We ran PBE0-D3(BJ)//ωB97X-D3(BJ) on the gas-phase dissociative electron attachment e⁻ + WOCl → WCl⁻ + O (remark: not checked against measurements) and found that its 0 K thermochemical threshold energy is 5.99 eV.
When the gas-phase dissociative electron attachment e⁻ + AlF2I → AlF2 + I⁻ is calculated with ωB97M-V//ωB97X-D3(BJ) (remark: not checked against measurements), the 0 K thermochemical threshold energy is 0.54 eV.
When the gas-phase dissociative electron attachment e⁻ + W(CO)2(NO) → W(CO)2 + NO⁻ is calculated with r2SCAN-D4//ωB97X-D3(BJ) (remark: not checked against measurements), the 0 K thermochemical threshold energy is 3.36 eV.
We ran r2SCAN-D4//ωB97X-D3(BJ) on the gas-phase dissociative ionization e⁻ + ZrCp2Me → ZrCpMe⁺ + Cp + 2 e⁻ (remark: not checked against measurements) and found that its 0 K thermochemical threshold energy is 10.24 eV.